DFT results

Formula, System, Theory, Remark, Result
neutral Ga–O bond hydrolysis in GaCl2(H2O)–OGa(OH)2(H2O) (Ga2O3 cluster model) in water, "hydrolyzed in pure water, 3 more waters included explicitly", ωB97M-V/SMD//B3LYP-D4, "this method missed its lab check; the change with temperature is unreliable; the metal has fewer neighbors than in many solids, so may react far more easily than its film; the metal may hold too few waters; ωB97M-V's barriers on metals are below measured ones; forms with a further bridge, which can be much lower, were left out", "overall free-energy barrier ΔG‡ (80 °C, largest climb from the reactants or any earlier minimum) 36.0 kJ mol⁻¹; decadic logarithm of the Eyring–Polanyi rate per bond in s⁻¹ at 80 °C in neat water 7.5; overall free-energy barrier ΔG‡ (160 °C, largest climb from the reactants or any earlier minimum) 52.5 kJ mol⁻¹; decadic logarithm of the Eyring–Polanyi rate per bond in s⁻¹ at 160 °C in neat water 6.6"
cleavage of the Si-N bond in Si(OH)3-NH2 (a Si3N4 model cluster) by aqueous F⁻, "associative attack at 1 molar etchant, with 6 more water molecules included explicitly", ωB97M-V/SMD//B3LYP-D4, this method missed its lab check; the change with temperature is unreliable; ωB97M-V's Si-N barriers are far below those from measured etch rates, "overall free-energy barrier ΔG‡ (80 °C, largest climb from the reactants or any earlier minimum) 47.3 kJ mol⁻¹; log10 k (Eyring, per bond, k in s⁻¹, 80 °C, 1 M etchant) 5.9"
aqueous cleavage of the Ge-Ge bond of Ge(OGeH3)2(GeH3)-GeH3 (a cluster model of germanium under its native oxide) by HF, "associative attack at 1 molar etchant, with 3 more water molecules included explicitly", ωB97M-V/SMD//B3LYP-D4, "this method missed its lab check; the change with temperature is unreliable; rough, as its top isn't a saddle; ωB97M-V's barriers for Ge and SiGe are far above those from measured etch rates", "overall free-energy barrier ΔG‡ (80 °C, largest climb from the reactants or any earlier minimum) 134.6 kJ mol⁻¹; log10 k (Eyring, per bond, k in s⁻¹, 80 °C, 1 M etchant) -7.0"
aqueous-phase attack of the OH⁻ ion that cleaves the Si–N bond of Si(OH)3-NHSiH3 (a cluster representing silicon nitride), "associative attack at 1 molar etchant, with 4 more water molecules included explicitly", ωB97M-V/SMD//B3LYP-D4, this method missed its lab check; the change with temperature is unreliable; ωB97M-V's Si-N barriers are far below those from measured etch rates, "overall free-energy barrier ΔG‡ (80 °C, largest climb from the reactants or any earlier minimum) 64.1 kJ mol⁻¹; log10 k (Eyring, per bond, k in s⁻¹, 80 °C, 1 M etchant) 3.4"
aqueous-phase scission of the tungsten–oxygen bond in WO2(OH)-OWO2OH (a molecular model for WO3) by the HF2⁻ ion, "pathway with the entering group first bound to the metal, at 1 M etchant with 2 more explicit waters", ωB97M-V/SMD//B3LYP-D4, "this method missed its lab check; the change with temperature is unreliable; rough, as its top isn't a saddle; the metal has fewer neighbors than in many solids, so may react far more easily than its film; the metal may hold too few waters; ωB97M-V's barriers on metals are below measured ones; forms with a further bridge, which can be much lower, were left out", "overall free-energy barrier ΔG‡ (80 °C, largest climb from the reactants or any earlier minimum) 38.2 kJ mol⁻¹; log10 k (Eyring, per bond, k in s⁻¹, 80 °C, 1 M etchant) 7.2"
"reaction Si(SiH3)(OH)2-SiH3 + F⁻ (Si-Si cleavage, aqueous, Si cluster model)", "associative attack at 1 molar etchant, with 6 more water molecules included explicitly", ωB97M-V/SMD//B3LYP-D4, this method missed its lab check; the change with temperature is unreliable, "overall free-energy barrier ΔG‡ (80 °C, largest climb from the reactants or any earlier minimum) 44.9 kJ mol⁻¹; log10 k (Eyring, per bond, k in s⁻¹, 80 °C, 1 M etchant) 6.2"
H3PO4-assisted hydrolysis of the Si–O bond in Si(CH3)F2-OSiH3 (a low-k organosilicate cluster model) in aqueous solution, "associative attack at 1 molar etchant, with 3 more water molecules included explicitly", ωB97M-V/SMD//B3LYP-D4, this method missed its lab check; the change with temperature is unreliable, "overall free-energy barrier ΔG‡ (80 °C, largest climb from the reactants or any earlier minimum) 72.4 kJ mol⁻¹; log10 k (Eyring, per bond, k in s⁻¹, 80 °C, 1 M etchant) 2.2; overall free-energy barrier ΔG‡ (160 °C, largest climb from the reactants or any earlier minimum) 89.0 kJ mol⁻¹; log10 k (Eyring, per bond, k in s⁻¹, 160 °C, 1 M etchant) 2.2"
"bond-cleaving attack of HF, accompanied by HCl, on the Si–N bond of the Si3N4 cluster model Si(NHSiH3)2(NH2)-NH2 in water", "3 additional explicit water molecules, 1 M preassociated etchant, associative pathway", ωB97M-V/SMD//B3LYP-D4, this method missed its lab check; the change with temperature is unreliable; ωB97M-V's Si-N barriers are far below those from measured etch rates, "overall free-energy barrier ΔG‡ (80 °C, largest climb from the reactants or any earlier minimum) 53.8 kJ mol⁻¹; common logarithm of the transition-state theory (TST) rate per bond per second with 1 molar pre-associated etchant at 80 °C 4.9"
reaction of H3O⁺(aq) with the SiGe model cluster SiH3-GeH3 that hydrolyzes the Si–Ge bond, "3 extra explicit H2O, [etchant] = 1 M, direct route, no adduct", ωB97M-V/SMD//B3LYP-D4, "this method missed its lab check; the change with temperature is unreliable; probably too high, as the hydronium must stay beside the bond; ωB97M-V's barriers for Ge and SiGe are far above those from measured etch rates", "overall free-energy barrier ΔG‡ (80 °C, largest climb from the reactants or any earlier minimum) 168.8 kJ mol⁻¹; log10 k (Eyring, per bond, k in s⁻¹, 80 °C, 1 M etchant) -12.1; overall free-energy barrier ΔG‡ (160 °C, largest climb from the reactants or any earlier minimum) 183.3 kJ mol⁻¹; log10 k (Eyring, per bond, k in s⁻¹, 160 °C, 1 M etchant) -9.2"
"aqueous Ge(OH)3-OSiH3 + HF reaction (Ge–O cleavage, SiGe oxide cluster model)", "no added explicit water, 1 mol L⁻¹ etchant, associative reaction path", ωB97M-V/SMD//B3LYP-D4, this method missed its lab check; the change with temperature is unreliable, "overall free-energy barrier ΔG‡ (80 °C, largest climb from the reactants or any earlier minimum) 83.2 kJ mol⁻¹; log10 k (Eyring, per bond, k in s⁻¹, 80 °C, 1 M etchant) 0.6"
aqueous-phase scission of the indium–phosphorus bond in In(OH)2(H2O)-PH2 (a molecular model for InP) by the OH⁻ ion, "explicit solvation by 6 extra waters, 1 molar etchant, hydrolytic mechanism", ωB97M-V/SMD//B3LYP-D4, "this method missed its lab check; the change with temperature is unreliable; the metal has fewer neighbors than in many solids, so may react far more easily than its film; the metal may hold too few waters; ωB97M-V's barriers on metals are below measured ones", "overall free-energy barrier ΔG‡ (80 °C, largest climb from the reactants or any earlier minimum) 98.0 kJ mol⁻¹; log10 k (Eyring, per bond, k in s⁻¹, 80 °C, 1 M etchant) -1.6"
the aqueous cleavage of the Al-Sb bond of AlCl2(H2O)-SbH2 (a cluster model of AlSb) by HCl, "3 further explicit waters, etchant at 1 mol/L, its parts already together, direct path with no adduct", ωB97M-V/SMD//B3LYP-D4, "this method missed its lab check; the change with temperature is unreliable; the metal has fewer neighbors than in many solids, so may react far more easily than its film; the metal may hold too few waters; ωB97M-V's barriers on metals are below measured ones", "overall free-energy barrier ΔG‡ (80 °C, largest climb from the reactants or any earlier minimum) 64.1 kJ mol⁻¹; common logarithm of the transition-state theory (TST) rate per bond per second with 1 molar pre-associated etchant at 80 °C 3.4"
aqueous cleavage of the Si-C bond of Si(OH)F2-CH2SiH3 (a cluster model of SiC or SiCO) by HF with H3O⁺, "3 additional explicit water molecules, 1 M preassociated etchant, associative pathway", ωB97M-V/SMD//B3LYP-D4, this method missed its lab check; the change with temperature is unreliable, "overall free-energy barrier ΔG‡ (80 °C, largest climb from the reactants or any earlier minimum) 154.8 kJ mol⁻¹; common logarithm of the transition-state theory (TST) rate per bond per second with 1 molar pre-associated etchant at 80 °C -10.0"
aqueous cleavage of the Si-O bond of Si(OH)-O at a bridgehead of the cage Si(OSiH2O)3SiH (a cluster model of SiO2) by water (helped by H3PO4), "associative attack at 1 molar etchant, with 3 more water molecules included explicitly", ωB97M-V/SMD//B3LYP-D4, this method missed its lab check; the change with temperature is unreliable, "overall free-energy barrier ΔG‡ (80 °C, largest climb from the reactants or any earlier minimum) 101.9 kJ mol⁻¹; log10 k (Eyring, per bond, k in s⁻¹, 80 °C, 1 M etchant) -2.2; overall free-energy barrier ΔG‡ (160 °C, largest climb from the reactants or any earlier minimum) 121.8 kJ mol⁻¹; log10 k (Eyring, per bond, k in s⁻¹, 160 °C, 1 M etchant) -1.7"
the aqueous cleavage of the Y-O bond of YCl2(H2O)-OY(OH)2(H2O) (a cluster model of Y2O3) by OH⁻, "3 further explicit waters, etchant at 1 mol/L, hydrolysis", ωB97M-V/SMD//B3LYP-D4, "this method missed its lab check; the change with temperature is unreliable; the metal has fewer neighbors than in many solids, so may react far more easily than its film; the metal may hold too few waters; ωB97M-V's barriers on metals are below measured ones; forms with a further bridge, which can be much lower, were left out", "overall free-energy barrier ΔG‡ (80 °C, largest climb from the reactants or any earlier minimum) 48.0 kJ mol⁻¹; log10 k (Eyring, per bond, k in s⁻¹, 80 °C, 1 M etchant) 5.8"
cleavage of the Si–O bond by H3PO4 in water for the Si(OH)3-OSiH3 cluster model of SiO2, "associative attack at 1 molar etchant, with 6 more water molecules included explicitly", ωB97M-V/SMD//B3LYP-D4, this method missed its lab check; the change with temperature is unreliable, "overall free-energy barrier ΔG‡ (80 °C, largest climb from the reactants or any earlier minimum) 76.1 kJ mol⁻¹; log10 k (Eyring, per bond, k in s⁻¹, 80 °C, 1 M etchant) 1.6; overall free-energy barrier ΔG‡ (160 °C, largest climb from the reactants or any earlier minimum) 91.8 kJ mol⁻¹; log10 k (Eyring, per bond, k in s⁻¹, 160 °C, 1 M etchant) 1.9"